Calculated properties

When Bi2C2O13Rb4Si2 [C2, monoclinic] is calculated with HSE06, the calculated band gap is 5.32 eV.